Calculated properties

## gas-phase reaction CoCp2 + SiF(OSiH3)3 → CoCpF + Si(OSiH3)3(cyclo[CHCHCHCHCH]), second reactant: a molecular model of a fluoride; surface modeled: silica
PBE0-D3(BJ)//ωB97X-D3(BJ) results
remark: not checked against measurements; the saddle lies below the separated products; spin-contaminated
Δ‡H at 298 K (doublet PES, referenced to separated reactants): 155.9 kJ mol⁻¹

## the gas-phase protolysis GaH2F + H2 → GaH3 + HF
PW6B95-D3(BJ)//ωB97X-D3(BJ) results
remark: the same calculation in ωB97M-V missed its lab check on activation energies
singlet TS enthalpy relative to isolated reactants (T = 298 K): 101.3 kJ mol⁻¹

## the gas-phase protolysis Ti(N(CH3)2)2Cl2 + HI → Ti(N(CH3)2)Cl2I + HN(CH3)2
r²SCAN-D4//ωB97X-D3(BJ) results
remark: the same calculation in ωB97M-V missed its lab check on activation energies
singlet TS enthalpy relative to isolated reactants (T = 298 K): -28.1 kJ mol⁻¹

## gas-phase reaction MoF$_6$ + HBr → MoBrF$_5$ + HF
PBE0-D3(BJ)//ωB97X-D3(BJ) results
remark: the same calculation in ωB97M-V missed its lab check on activation energies; part of the path wasn't followed, so the barrier may be higher
singlet TS enthalpy relative to isolated reactants (T = 298 K): 84.9 kJ mol⁻¹

## the gas-phase protolysis Ti(CH3)Cl3 + HCOOH → Ti(HCOO)Cl3 + CH4
ωB97M-V//ωB97X-D3(BJ) results
remark: this method missed its lab check on activation energies
singlet TS enthalpy relative to isolated reactants (T = 298 K): 32.4 kJ mol⁻¹

## the gas-phase abstraction Ru(MeCp)2 + NH2 → Ru(cyclo[C(CH2)CHCHCHCH])(MeCp) + NH3
ωB97M-V//ωB97X-D3(BJ) results
remark: this method missed its lab check on activation energies
Δ‡H at 298 K (doublet PES, referenced to separated reactants): 26.9 kJ mol⁻¹

## the gas-phase protolysis Ta(CH3O)3(OH)2 + H2O → Ta(CH3O)2(OH)3 + CH3OH
ωB97M-V//ωB97X-D3(BJ) results
remark: this method missed its lab check on activation energies; the saddle lies below the separated products
singlet TS enthalpy relative to isolated reactants (T = 298 K): -16.8 kJ mol⁻¹

## gas-phase oxidative addition of H2O to RuCl4 to form RuH(OH)Cl4
ωB97M-V//ωB97X-D3(BJ) results
remark: this method missed its lab check on activation energies; the saddle lies below the product; a ground state's spin is unsure; spin-contaminated
activation enthalpy at 298 K relative to the separated reactants on the triplet surface: 274.4 kJ mol⁻¹

## gas-phase reaction TiCl$_3$I + HI → TiCl$_2$I$_2$ + HCl
r²SCAN-D4//ωB97X-D3(BJ) results
remark: the same calculation in ωB97M-V missed its lab check on activation energies
singlet TS enthalpy relative to isolated reactants (T = 298 K): 49.1 kJ mol⁻¹

## gas-phase abstraction Cu(dmap)_2 + OH → Cu(CH$_3$N(CH$_3$)CHCH(CH$_3$)O)(dmap) + H$_2$O, dmap = 1-dimethylamino-2-propoxide, dmap: 1-dimethylamino-2-propoxide
PBE0-D3(BJ)//ωB97X-D3(BJ) results
remark: the same calculation in ωB97M-V missed its lab check on activation energies; spin-contaminated
singlet TS enthalpy relative to isolated reactants (T = 298 K): -26.2 kJ mol⁻¹

## the gas-phase ligand exchange NbF5 + SiCl(CH3)3 → NbClF4 + SiF(CH3)3
r²SCAN-D4//ωB97X-D3(BJ) results
remark: not checked against measurements
singlet TS enthalpy relative to isolated reactants (T = 298 K): 40.3 kJ mol⁻¹

## protolysis SnCl$_2$ + CH$_3$C(O)OH → Sn(CH$_3$C(O)O)Cl + HCl (gas phase)
PW6B95-D3(BJ)//ωB97X-D3(BJ) results
remark: the same calculation in ωB97M-V missed its lab check on activation energies
singlet TS enthalpy relative to isolated reactants (T = 298 K): 1.2 kJ mol⁻¹

## the gas-phase protolysis SiH2Cl2 + PH3 → PH2SiHCl2 + H2
r²SCAN-D4//ωB97X-D3(BJ) results
remark: the same calculation in ωB97M-V missed its lab check on activation energies
singlet TS enthalpy relative to isolated reactants (T = 298 K): 198.2 kJ mol⁻¹

## gas-phase oxidative addition of CH$_4$ to CoH(PF$_3$)$_3$ to form CoH$_2$(CH$_3$)(PF$_3$)$_3$
ωB97M-V//ωB97X-D3(BJ) results
remark: this method missed its lab check on activation energies
singlet TS enthalpy relative to isolated reactants (T = 298 K): 36.9 kJ mol⁻¹

## gas-phase formation of WH(CH$_3$)$_5$ and GeH$_3$CH$_3$ from W(CH$_3$)$_6$ and GeH$_4$ via ligand exchange
PBE0-D3(BJ)//ωB97X-D3(BJ) results
remark: not checked against measurements
singlet TS enthalpy relative to isolated reactants (T = 298 K): 76.7 kJ mol⁻¹

## gas-phase reaction Rh[MeC(NMe)2](CO)$_2$ + Cl → Rh(CH$_3$NC(CH$_2$)NCH$_3$)(CO)$_2$ + HCl, Me-amd: N,N'-dimethylacetamidinate
PW6B95-D3(BJ)//ωB97X-D3(BJ) results
remark: the same calculation in ωB97M-V missed its lab check on activation energies; the saddle lies below the separated products
Δ‡H at 298 K (doublet PES, referenced to separated reactants): -35.8 kJ mol⁻¹

## gas-phase reaction BBr(OCH$_3$)$_2$ + CH$_3$OH → B(OCH$_3$)$_3$ + HBr
ωB97M-V//ωB97X-D3(BJ) results
remark: this method missed its lab check on activation energies
singlet TS enthalpy relative to isolated reactants (T = 298 K): 0.5 kJ mol⁻¹

## gas-phase reaction HfI$_4$ + CH$_3$CH$_2$OH → Hf(CH$_3$CH$_2$O)I$_3$ + HI
PW6B95-D3(BJ)//ωB97X-D3(BJ) results
remark: the same calculation in ωB97M-V missed its lab check on activation energies
singlet TS enthalpy relative to isolated reactants (T = 298 K): -0.7 kJ mol⁻¹

## gas-phase silyl group transfer between Ti(CH$_3$)Cl$_3$ and Si$_2$Cl$_6$ producing Ti(SiCl$_3$)(CH$_3$)Cl$_2$ and SiCl$_4$
ωB97M-V//ωB97X-D3(BJ) results
remark: not checked against measurements
singlet TS enthalpy relative to isolated reactants (T = 298 K): 205.5 kJ mol⁻¹

## gas-phase reaction GeH$_3$OCH$_3$ + CH$_3$OH → GeH$_2$(OCH$_3$)$_2$ + H$_2$
CCSD(T)//ωB97X-D3(BJ) results
remark: the same calculation in ωB97M-V missed its lab check on activation energies; its basis overbinds saddles with such heavy atoms, so the barrier is probably too low
singlet TS enthalpy relative to isolated reactants (T = 298 K): 143.5 kJ mol⁻¹

## gas-phase abstraction from SiH(CH$_3$)$_3$ by CH$_3$ to form SiH(CH$_2$)(CH$_3$)$_2$ and CH$_4$
PW6B95-D3(BJ)//ωB97X-D3(BJ) results
remark: the same calculation in ωB97M-V missed its lab check on activation energies
Δ‡H at 298 K (doublet PES, referenced to separated reactants): 41.0 kJ mol⁻¹

## the gas-phase reaction MoCp2 + Si(OH)2(OSiH3)2 → MoH(OSi(OH)(OSiH3)2)Cp2, second reactant: a molecular model of a geminal silanol; surface modeled: silica
PBE0-D3(BJ)//ωB97X-D3(BJ) results
remark: not checked against measurements
singlet TS enthalpy relative to isolated reactants (T = 298 K): 17.6 kJ mol⁻¹

## gas-phase reaction of ReCl$_5$ with HN(CH$_3$)$_2$ to form Re(N(CH$_3$)$_2$)Cl$_4$ by proton transfer and HCl elimination
PW6B95-D3(BJ)//ωB97X-D3(BJ) results
remark: the same calculation in ωB97M-V missed its lab check on activation energies; strong spin-orbit coupling is left out
activation enthalpy at 298 K relative to the separated reactants on the triplet surface: 13.3 kJ mol⁻¹

## gas-phase formation of SiH$_3$Cl and BH$_2$CH$_3$ from SiH$_2$ClCH$_3$ and BH$_3$ via ligand exchange
PW6B95-D3(BJ)//ωB97X-D3(BJ) results
remark: not checked against measurements
singlet TS enthalpy relative to isolated reactants (T = 298 K): 39.9 kJ mol⁻¹

## reaction of Pt(acac)2 with SiH$_2$Cl$_2$ in the gas phase to give PtH(acac) and SiHCl$_2$OC(CH$_3$)(CHC(CH$_3$)(O)), acac: acetylacetonate
r²SCAN-D4//ωB97X-D3(BJ) results
remark: not checked against measurements; the saddle lies below the separated products
singlet TS enthalpy relative to isolated reactants (T = 298 K): 100.1 kJ mol⁻¹

## the gas-phase addition WOF4 + SiCl(CH3)3 → W(Si(CH3)3(O))ClF4
PBE0-D3(BJ)//ωB97X-D3(BJ) results
remark: not checked against measurements
singlet TS enthalpy relative to isolated reactants (T = 298 K): 79.0 kJ mol⁻¹

## the gas-phase reaction Hf(CH3O)(MeCp)2(CH3) + cyclo[OSiH2OSiH2OSiH2] → Hf(OSiH2OSiH2OSiH2(cyclo[C(CH3)CHCHCHCH]))(CH3O)(MeCp)(CH3), second reactant: a molecular model of a siloxane ring of three Si; surface modeled: silica
PW6B95-D3(BJ)//ωB97X-D3(BJ) results
remark: not checked against measurements; a far lower saddle may exist
singlet TS enthalpy relative to isolated reactants (T = 298 K): 152.0 kJ mol⁻¹

## gas-phase formation of SiHI$_3$ and AlHI$_2$ from SiH$_2$I$_2$ and AlI$_3$ via ligand exchange
PW6B95-D3(BJ)//ωB97X-D3(BJ) results
remark: not checked against measurements; the saddle lies below the separated products
singlet TS enthalpy relative to isolated reactants (T = 298 K): 52.0 kJ mol⁻¹

## gas-phase abstraction from Al(C$_2$H$_5$)$_3$ by CF$_3$ to form Al(CH$_3$CH)(C$_2$H$_5$)$_2$ and CHF$_3$
PBE0-D3(BJ)//ωB97X-D3(BJ) results
remark: the same calculation in ωB97M-V missed its lab check on activation energies
Δ‡H at 298 K (doublet PES, referenced to separated reactants): 7.7 kJ mol⁻¹

## gas-phase formation of SiBr$_3$CH$_3$ and In(CH$_3$)$_2$Br from SiBr$_4$ and In(CH$_3$)$_3$ via ligand exchange
PBE0-D3(BJ)//ωB97X-D3(BJ) results
remark: not checked against measurements
singlet TS enthalpy relative to isolated reactants (T = 298 K): 85.3 kJ mol⁻¹

## gas-phase formation of MoHBr$_3$ and SiBr(CH$_3$)$_3$ from MoBr$_4$ and SiH(CH$_3$)$_3$ via ligand exchange
ωB97M-V//ωB97X-D3(BJ) results
remark: not checked against measurements
activation enthalpy at 298 K relative to the separated reactants on the triplet surface: 62.9 kJ mol⁻¹

## the gas-phase oxidative addition Pt(CH3)2(cod) + CH3CH2I → Pt(C2H5)(CH3)2(cod)I, cod: 1,5-cyclooctadiene
r²SCAN-D4//ωB97X-D3(BJ) results
remark: the same calculation in ωB97M-V missed its lab check on activation energies; backside and radical paths weren't searched
singlet TS enthalpy relative to isolated reactants (T = 298 K): 144.7 kJ mol⁻¹